tetragonal Fe2Pt (I4/mmm) / PBEsol / μ_0M (PBEsol) 1.79 T